Computed values

According to PBEsol, Ba2GeO4 (barium orthogermanate) (P21/c) has a formation enthalpy of -2.60 eV per atom.
According to r²SCAN, NiAs-type magnesium telluride has a m_e* of 0.29 mₑ.